DFT results

compound; symmetry; method; shear modulus of elasticity [GPa]; Young's modulus of elasticity [GPa]
Ba1 Pb1 S2; R-3m; r2SCAN+rVV10; 27; 70
B1 Mg2 N3 Zn1; P63/mmc; DFT-r2SCAN; 45; 120
Ba2 Pt9 Sb1 Si5; C2; DFT-PBEsol; 23; 65
Al1 Ga4 La2 Lu1 O12; I41/acd; DFT-r2SCAN; 83; 214